{"compound": "CaPdH2", "space_group": "P4/mmm, tetragonal", "method": "r2SCAN meta-GGA", "formation energy [eV per atom]": -0.61}